{"compound": "Tb5O4(SeO3)2Cl3", "space_group": "C2/m", "method": "r2SCAN", "B/G ratio": 2.18, "longitudinal sound velocity vL [km s⁻¹]": 4.11, "transverse sound velocity [km s⁻¹]": 2.19, "mean sound speed [km s⁻¹]": 2.45, "TD [K]": 288, "minimum lattice thermal conductivity [W/m·K]": 0.74}
{"compound": "ZrW₁₄Mo", "space_group": "Cmmm", "method": "r2SCAN", "unsigned quadrupole coupling constant (QCC) of Mo [MHz]": 1.74, "highest Mo NQR frequency [MHz]": 0.503}
{"compound": "BaCu₆Sn₂", "space_group": "P4/mmm", "method": "r2SCAN", "real relative permittivity (n² − k²) at 633 nm": -10, "absorptive part ε2 of the complex permittivity for 633 nm light": 17}
{"compound": "WMoSn", "space_group": "I4/mmm", "method": "r2SCAN", "W 5d PDOS at EF (states/eV/W atom)": 0.18, "Mo 4d PDOS at EF (states/eV/Mo atom)": 0.44, "Sn 5s PDOS at EF (states/eV/Sn atom)": 0.024, "Sn 5p PDOS at EF (states/eV/Sn atom)": 0.048}
{"compound": "MnCr2Te4", "space_group": "Fdd2", "method": "r2SCAN", "absolute value of the spin moment μS at the Mn site (SOC included) [Bohr magnetons]": 4.19, "absolute value of the spin moment μS at the Cr site (SOC included) [Bohr magnetons]": 3.48, "absolute value of the spin moment μS at the Te site (SOC included) [Bohr magnetons]": 0.16, "spin contribution to the total magnetic moment with SOC [μB per formula unit]": 11.05}
{"compound": "Pd₈PtBi₂", "space_group": "Immm", "method": "r2SCAN", "free-carrier plasma energy without interband screening [eV]": 3.59, "minimum Drude plasma frequency over polarization directions [eV]": 3.31, "−ε1/ε2 at 633 nm": 0.54, "total solar absorptance of an opaque surface [%]": 32, "luminous transmittance of a 10 nm thick film [%]": 22, "hyperbolic window width [eV]": 0.00}
{"compound": "K₄AgCl₆", "space_group": "P4/mnc", "method": "r2SCAN+rVV10 shifted to the HSE06 gap", "n(0)": 1.85, "optical permittivity ε_opt": 3.42, "n at 589 nm": 2.18, "Δn (long-wavelength limit)": 0.096, "589 nm birefringence": 0.036, "absorption threshold for vertical transitions at α = 1 μm⁻¹ [eV]": 1.41}
{"compound": "CaY₂PtO₆", "space_group": "P2₁/c", "method": "r2SCAN shifted to the HSE06 gap", "n(0)": 2.10, "optical permittivity ε_opt": 4.40, "n at 589 nm": 2.15, "Δn (long-wavelength limit)": 0.051, "589 nm birefringence": 0.053, "Vd": 31}